DFT results

crystal & space group & case & method & result \\
\hline
ordered In0.75Al0.25As & Amm2 & - & HSEsol & calculated width of the largest electronic gap close to E_F 0.763 eV; calculated gap between the highest occupied and lowest unoccupied levels 0.763 eV \\
Rb2NaCrF6 & Fm-3m & substitutional Sr on the Rb site, 1 in 6 & r2SCAN0 & calculated width of the largest electronic gap close to E_F 3.892 eV; calculated gap between the highest occupied and lowest unoccupied levels 0.000 eV; net μ_spin per cell 10 μB; largest on-site spin moment 3.009 μB \\
Sr3CaHf4O12 & Pm & - & HSE & calculated width of the largest electronic gap close to E_F 5.903 eV; calculated gap between the highest occupied and lowest unoccupied levels 5.903 eV \\
Si15C & Cmm2 & neutral C self-interstitial, 32-atom cell & sX-LDA & calculated width of the largest electronic gap close to E_F 0.398 eV; calculated gap between the highest occupied and lowest unoccupied levels 0.398 eV \\